Calculated properties

## tetragonal (P42/nmc) HfO2 with Bi on 12.5% of the cation sites and compensating vacancies on 3.12% of the O sites, stress-free, one quasi-random Hf28Bi4O62 cell
DFT-LDA results
remark: not checked against measurements; the tetragonal cell is distorted, and is tetragonal only on average
mean optical dielectric constant: 5.45

## H-terminated Si0.5Ge0.5(100)-(2×1) (one H per dimer atom), recoil ejection of H from the surface, PKA: outermost H with 1 H–Ge bond to the surface, direction: outward normal, cell: 1.22 nm², temperature: 0 K
PBEsol on r2SCAN geometries results
remark: not checked against measurements
neutral H removal energy at frozen geometry: 3.16 eV

## the aqueous cleavage of the Si-O bond of Si(OH)3-OSiH3 (a cluster model of SiO2) by HF with H3O⁺, 3 further explicit waters, etchant at 1 mol/L, its parts already together, an alternative to the lowest path found, associative path
DLPNO-CCSD(T)/CBS//B3LYP-D4 plus ωB97M-V/SMD solvation results
remark: this method missed its lab check
ΔG‡(25 °C, largest rise from reactants or any earlier minimum): 72.3 kJ/mol

## a-Al2O3 slab with 7.2 surface OH per nm², reaction O-[C4H12NSi]* + Mo(NMe2)4 → O-Mo(NMe2)3* + [C4H12NSi]NMe2 (Mo(NMe2)4 = tetrakis(dimethylamido)molybdenum) at a full inhibitor layer of bis(dimethylamino)dimethylsilane (bound by SiMe2(NMe2)2 + H* → SiC4H12N* + C2H7N; 1.8 per nm²), less one molecule per cell,, lateral cell area: 1.11 nm²
r2SCAN+rVV10 results
remark: not checked against measurements; from a constrained structure, not a true saddle; its electronic state is in doubt; one patch of a glass that a learned potential made; the slab has a lower form; the true top may be higher
energy barrier with respect to the adsorbed state: 2.50 eV

## Ir(111), with a quarter layer of O in fcc hollows (2×2), F atom (in a molecule with no bond to the surface; bonded to Cl; F-Cl 1.69 Å) of intact adsorbed ClF3, coverage 0.98 per nm²
r2SCAN on r2SCAN+rVV10 geometries results
remark: partly dissociated, with a bond stretched by over 18%; at best metastable, as a reacted form is lower
Bader atomic charge q(F) in the electronic ground state: -0.40 e

## amorphous In-Ga-Zn oxide (In:Ga:Zn = 1:3:2), Ga atom (bonded to 4 O; to 5 O without the defect; 3.41 Å from the defect) at interstitial H (charge -1; as a hydroxyl; nearest metals Ga at 2.4 Å, Zn at 2.5 Å, In at 3.1 Å, Ga at 3.4 Å and Zn at 3.7 Å)
r²SCAN results
remark: such values missed their lab check; a learned potential made the glass; it may ionize in a larger cell; metals trap two of the electrons, and in HSE06 such forms are almost never as stable as charge +1
⁷¹Ga NMR quadrupolar coupling parameter C_Q: -20.1 MHz
quadrupolar asymmetry parameter ηQ: 0.17

## loss of one H atom from adsorbed CH3C(CH2)CH3 to the surface, forming CH3C(CH2)CH2* and H*, on Al-terminated RuAl(100)
RPBE//rev-vdW-DF2 results
remark: not checked against measurements
energy change of the surface reaction, each species adsorbed on its own: -0.26 eV

## melt-quenched amorphous InGaZnO4 (quench rate 3 K/ps), Zn atom (neighbours O at 1.97, 2.05, 2.14 and 2.32 Å; H at 1.65 Å; nearest metal Zn at 2.70 Å; 1.65 Å from the defect) at interstitial H (charge -1; as H on metal; nearest metals Zn at 1.6 Å, Zn at 1.8 Å, Ga at 3.0 Å, Zn at 3.4 Å and Zn at 3.4 Å)
r2SCAN ΔSCF results
remark: not checked against measurements; a learned potential made the glass; usually not the lowest form at this charge; includes a lasting rearrangement of the glass; without the cell's charged background, about 0.2 eV higher per unit of positive charge
XPS chemical shift ΔEb of the Zn 2p level relative to its mean in the defect-free film: 0.16 eV

## gaseous Sn(OMe), name: methoxotin
ωB97M-V//ωB97X-D3(BJ) results
remark: not checked against measurements
ionisation energy (vertical): 6.73 eV
adiabatic ionization energy (AIE): 6.41 eV
electron affinity (vertical): 0.74 eV
adiabatic electron affinity (EA_a): 0.89 eV
anion VDE: 0.98 eV

## reaction RhF(CO)3(g) → RhF(CO)2(g) + CO(g)
r2SCAN-D4//ωB97X-D3(BJ) results
remark: not checked against measurements
BDE(0 K): 1.33 eV

## monoclinic hafnium oxide (P21/c), Ta_i center, overall spin moment 1 μB when the defect charge is +4, 0 μB when it is +3
r2SCAN + one-dimensional multiphonon theory with HSE06 coupling results
remark: the spin is unsure; other routes probably dominate; such values missed their lab check badly, and real capture can be far faster
direct multiphonon electron capture cross-section at 300 K, charge state +4: 2.2e-20 cm²

## TiN(001)/a-HfO2/a-SiO2/TiN(001) with 1.7 nm⁻² of excess O, Ti atom (bonded to 6 N at 1.89 to 2.28 Å; bonded to the added N; in the electrode's outer plane against the amorphous HfO2) at N on O's site (2.0 Å into the amorphous HfO2 from the electrode's outer plane) in a stack
PBEsol ΔSCF on r2SCAN geometries results
remark: atoms' shifts narrowly missed their lab check; one small model of the interface
Ti 2p core-level shift relative to the same atom in the defect-free structure: 0.18 eV
initial-state part of the defect-induced Ti 2p BE shift (same atom, with vs. without the defect): -0.13 eV
final-state relaxation contribution to the Ti 2p BE shift vs. the same atom with no defect: 0.31 eV

## tellurium-doped HfO2 in the polar Pca2_1 phase, Te on 6.25% of cation sites, fully relaxed at zero stress, one Hf30Te2O64 special quasirandom structure, uniform switching path that exchanges the polar and spacer layers
r2SCAN+rVV10 results
remark: this method missed its lab check; real films switch at far lower fields
intrinsic coercive field from max. dE/dP along the path, forward switching: 15.7 MV/cm
intrinsic coercive field for backward switching, from the steepest slope of the energy path: 15.7 MV/cm

## gas-phase dissociative electron attachment e⁻ + AlH2Et → AlH2⁻ + C2H5
PBE0-D3(BJ)//ωB97X-D3(BJ) results
remark: not checked against measurements
reaction threshold energy from thermochemistry at 0 K: 2.08 eV

## the gas-phase reaction SnF4(OH2) → SnF4 + H2O
a collision-limit estimate on ωB97M-V//PBE0-D3(BJ) results
remark: not checked against measurements
log10 of the upper limit to the high-pressure-limit rate constant (s⁻¹) at 200 °C: 8.7
log10 of the upper limit to the high-pressure-limit rate constant (s⁻¹) at 300 °C: 10.0
log10 of the upper limit to the high-pressure-limit rate constant (s⁻¹) at 400 °C: 10.9

## substitutional Sb on the Sn site in freestanding SnO monolayer
rev-vdW-DF2 results
remark: a lower bound, as the guest's own compounds aren't counted; not checked against measurements
defect formation energy in the neutral charge state, Sn-rich limit, elemental solid Sb reference: 1.80 eV
defect formation energy in the neutral charge state, O-rich limit, elemental solid Sb reference: -0.82 eV